DFT results

Task: estimate the LAK result for Ru₂CoNiSi₈ in No. 10 (remark: doubtful: it includes the strain energy of another functional's geometry).
Answer: formation energy -0.18 eV atom⁻¹